Computed values

With RPBE, we obtain for the (001) surface of Pd5SnSi [P4/mmm] a RPBE molecular adsorption energy of H$_2$S of -0.26 eV.
Calculations on the (110) facet of Pd$_4$Au$_3$Zn [#123] with RPBE yield a RPBE molecular adsorption energy of H$_2$S of -0.41 eV.